Simulation summary

formula; case; method; remark; initial-state average ICOHP of the back bonds to Mo left unbroken, for surface Mo that gains 1 added H neighbors [eV]; average back-bond ICOHP to Mo after surface modification (unbroken bonds, surface Mo with 1 added H) [eV]
Mo(100) slab, initially bare, with H surface coverage of 5.1 atoms per square nanometre; A = 0.79 nm² per surface cell; r2SCAN+rVV10; "a rebuilt layer, which a real surface needn't reach; from a provisional projection; r2SCAN+rVV10's magnetism here may be an artefact"; -2.21; -1.89